PBEsol run on barium strontium zinc oxide (BaSrZn₃O₅) in Amm2, No. 38 finished: heat of formation = -1.79 eV per atom